At the OFR2 level, tetragonal Na3PO4 (tribasic sodium phosphate) (I-42m, no. 121) (using the Ag3PO4 cell parameters) shows a theoretical band gap Eg of 3.51 eV.
At the LAK level, rhombohedral antimony (R-3m, no. 166) (+1.5% shear, axes [11-20] and [0001]) shows a theoretical band gap Eg of 0.00 eV. In the lab, unstrained Sb (amorphous) shows a band gap of 0.1 eV.
According to HSE06+D3(BJ), hexagonal NbTe2 (niobium ditelluride) (P-6m2, no. 187) (uniaxially strained by -2% along [1-100]) has a theoretical band gap Eg of 0.00 eV. In the lab, unstrained NbTe2 (phase not stated) shows a band gap of 0 eV (metallic, no gap).
According to DFT-PBEsol, tetragonal FeAsO4 (ferric arsenate) (I4_1/a, no. 88) (P = 6 GPa) has a theoretical band gap Eg of 0.75 eV.